Task: estimate the HSE result for a (001)-oriented GaMgAs surface (No. 5) (7.5 Å slab) (remark: doubtful: it includes the strain energy of another functional's geometry).
Answer: surface energy σ 0.31 J/m2

Q: What does GGA-PBEsol give for the (110) surface of Nb3Au (P4/mmm) (11.9 Å film)?
A: The surface energy σ is 2.12 J/m2.

Task: estimate the r2SCAN+D4 result for a (100)-oriented ordered ZnS0.2Se0.4Te0.4 surface (No. 119) (4.1 Å slab).
Answer: surface energy σ 0.40 J/m2

Task: estimate the HISS result for a (100)-oriented ordered Ga0.8Al0.2Sb surface (No. 82) (14.5 Å slab) (remark: doubtful: it includes the strain energy of another functional's geometry).
Answer: surface energy σ 0.89 J/m2

Q: What does HISS give for a (110)-oriented Ru4VHf5 surface (No. 123) (9.1 Å slab) (remark: doubtful: it includes the strain energy of another functional's geometry)?
A: The surface energy σ is 2.16 J/m2.

Q: What does MACE-MPA-0 (machine-learned potential) give for the (100) surface of YCuSb2 (P4/nmm) (6.4 Å film)?
A: The surface energy σ is 0.78 J/m2.

Task: estimate the WC result for a (001)-oriented AuHf4S8 surface (No. 216) (10.4 Å slab) (remark: doubtful: it includes the strain energy of another functional's geometry).
Answer: surface energy σ 0.49 J/m2

Task: estimate the GGA-PBEsol result for a (100)-oriented CoRuScP2 surface (No. 119) (5.7 Å slab).
Answer: surface energy σ 2.12 J/m2

Task: estimate the r2SCAN+D3(BJ)-ATM result for a (010)-oriented Zr2Lu2O7 surface (No. 12) (9.2 Å slab).
Answer: surface energy σ 1.47 J/m2

Q: What does PET-MAD-S 1.6 (machine-learned potential) give for a (001)-oriented Mo2Hf2C3 surface (No. 12) (15.6 Å slab)?
A: The surface energy σ is 2.24 J/m2.

Task: estimate the r2SCAN+D3(BJ)-ATM result for a (100)-oriented SnCs2Cl2At2 surface (No. 139) (13.9 Å slab).
Answer: surface energy σ 0.20 J/m2

Task: estimate the GGA-PBEsol result for a (110)-oriented In5TiSc4 surface (No. 123) (8.8 Å slab).
Answer: surface energy σ 1.16 J/m2